r2SCAN+rVV10 run on Y,Ta-codoped polar orthorhombic Hf0.5Zr0.5O2 (Pca2₁) with 6.25% Y and 6.25% Ta on the cation sites, epitaxially strained to the (001) plane of the polar phase at -2% biaxial strain, in its own lowest-energy orientation, single Hf14Zr14Y2Ta2O64 SQS (remark: not checked against measurements) finished: energy relative to the polar Pca21 film = -23.3 meV per formula unit
r²SCAN run on monoclinic (P21/c) HfO2 with Gd on 12.5% of the cation sites and compensating vacancies on 3.12% of the O sites, clamped to the polar phase's (001) plane at 0% biaxial strain, in its own lowest orientation, one quasi-random Hf28Gd4O62 cell (remark: not checked against measurements) finished: energy relative to the polar Pca21 film = -22.4 meV per formula unit
r²SCAN run on tetragonal (P42/nmc) phase of HfO2 doped with Gd on 6.25% of cation sites, with 1.56% of the O sites vacant for charge compensation, epitaxially strained to the (001) plane of the polar phase at 0% biaxial strain, in its own lowest-energy orientation, single Hf30Gd2O63 SQS (remark: the same calculation in r2SCAN+rVV10 missed its lab check; the tetragonal cell is distorted, and is tetragonal only on average) finished: energy relative to the polar Pca21 film = 39.3 meV per formula unit